Calculated properties

GeGa2Te4 in R3m, #160 was studied in rev-vdW-DF2, where its cell volume per atom equals 27 Å³/atom.